Computed values

Q: What does r2SCAN meta-GGA give for monoclinic Cu2CdSiTe2S2 in C2?
A: The specific heat at constant volume at 298 K is 0.314 J g⁻¹ K⁻¹.

Task: estimate the r²SCAN+rVV10 result for ScPSe2S2 in P-1.
Answer: rms vibrational amplitude of scandium along a single axis at T = 298 K 0.116 Å, rms vibrational amplitude of phosphorus along a single axis at T = 298 K 0.110 Å, rms vibrational amplitude of selenium along a single axis at T = 298 K 0.127 Å and rms vibrational amplitude of sulfur along a single axis at T = 298 K 0.118 Å

Q: What does r²SCAN + spin-orbit coupling give for free carriers (electrons) in monoclinic GeSi2O6 in C2/c?
A: The 900 K Seebeck coefficient when doped to 1e+18 carriers per cubic centimeter is -561 μV K⁻¹, the 900 K Seebeck coefficient when doped to 1e+19 carriers per cubic centimeter is -364 μV K⁻¹ and the 900 K Seebeck coefficient when doped to 1e+20 carriers per cubic centimeter is -178 μV K⁻¹.

Q: What does r²SCAN+rVV10 and r²SCAN give for orthorhombic BaTeS3 in Pna21?
A: The elastic tensor component C11 is 42.3 GPa, the elastic tensor component C12 is 24.1 GPa, the elastic tensor component C13 is 16.4 GPa, the elastic tensor component C22 is 35.8 GPa, the elastic tensor component C23 is 21.2 GPa and the elastic tensor component C33 is 68.7 GPa.

Q: What does r²SCAN and r²SCAN+rVV10 give for monoclinic hafnium trisulphide in P21/m?
A: The clamped-ion dielectric permittivity ε(∞) is 6.80, the ε_ion is 3.18, the index of refraction (n) is 2.61, the double refraction is 0.510, the electronic zero-frequency reflectivity R(0) is 0.199 and the optical polarizability is 12.9 Å³ per formula unit.

Task: estimate the HSE06 hybrid DFT result for holes in DyCuW2O8 in P-1.
Answer: 300 K Seebeck coefficient when doped to 1e+18 carriers per cubic centimeter 640 μV K⁻¹, 300 K Seebeck coefficient when doped to 1e+19 carriers per cubic centimeter 442 μV K⁻¹, 300 K Seebeck coefficient when doped to 1e+20 carriers per cubic centimeter 251 μV K⁻¹ and 300 K Seebeck coefficient when doped to 1e+21 carriers per cubic centimeter 98 μV K⁻¹

Task: estimate the r2SCAN meta-GGA result for trigonal Sm2O2(CN2) in P-3m1.
Answer: upper limit of the phonon spectrum 2215 cm⁻¹, highest longitudinal-optic mode frequency at the Brillouin zone centre 2215 cm⁻¹, mean phonon frequency 443 cm⁻¹, T_D derived from the average phonon frequency 849 K, widest phononic band gap 717 cm⁻¹ and zero-point vibrational energy 82.3 meV per atom

Q: What does r2SCAN meta-GGA give for BaSm2PdO5 in P4/mbm?
A: The Fröhlich polaron constant α of conduction electrons is 4.84, the polaron binding energy E_pol (electron) is 254 meV and the effective LO phonon energy ħω_LO is 49 meV.